{"compound": "AlSi3C3N", "space_group": "P3m1", "method": "r2SCAN", "formation enthalpy [eV atom⁻¹]": -0.60}
{"compound": "PbPo₂Sn", "space_group": "R-3m, #166", "method": "r²SCAN+rVV10", "formation enthalpy [eV atom⁻¹]": -0.23}
{"compound": "Cu₂RhSc", "space_group": "P4, #75", "method": "r2SCAN", "formation enthalpy [eV atom⁻¹]": -0.42}
{"compound": "Bi₂OSr₃", "space_group": "Cmcm, #63", "method": "r²SCAN+rVV10", "formation enthalpy [eV atom⁻¹]": -1.67}